Computed values

palladium monosilicide (PdSi) [Pnma, No. 62], isostructural with MnP, axes chosen so that b < a < c, pulled parallel to [001], only the axial stress nonzero
functional: r2SCAN meta-GGA
shortest interatomic distance d(Pd–Si) at the highest stress for pairs that were neighbours before straining: 2.48 Å
length of the longest original Pd–Si bond at the stress maximum: 2.76 Å
minimum Pd–Pd distance at maximum stress among atoms that are neighbors in the unstrained crystal: 2.88 Å
length of the longest original Pd–Pd bond at the stress maximum: 3.08 Å
minimum Si–Si distance at maximum stress among atoms that are neighbors in the unstrained crystal: 2.6 Å
length of the longest original Si–Si bond at the stress maximum: 2.60 Å